Computed values

formula & space group & system & functional & remark & a$_{iso}$(⁹¹Zr) [MHz] \\
\hline
monoclinic ZrO$_2$ & - & point defect $\mathrm{Nb_{Zr}}$, charge -1, spin 1, about C1 symmetry, nucleus: Zr with 7 O at 2.07 to 2.26 Å, 3.43 Å from the atom with the most spin & DD-PBE0 on HSE06 geometries & hardly checked against measurements for such a metal; the isotropic part is numerically unsure by about 3 MHz; the isotropic part lacks core polarization & -3.40 \\
ordered Hf$_{0.5}$Zr$_{0.5}$O$_2$ & Pc, monoclinic & point defect $\mathrm{Y_{Zr}}$, polar orthorhombic phase, Hf and Zr in alternate (001) planes, charge 0, spin 1/2, about C1 symmetry, nucleus: Zr with 7 O at 1.98 to 2.27 Å, 3.12 Å from the atom with the most spin & r2SCAN on HSE06 geometries & a lower, rearranged state exists; the isotropic part is numerically unsure by about 3 MHz; the isotropic part lacks core polarization; in a test radical the isotropic part was over 25% off the all-electron value & 2.43 \\